Simulation summary

- CdS3Si [R-3]: HSE06+D3 volume 19 Å³ per atom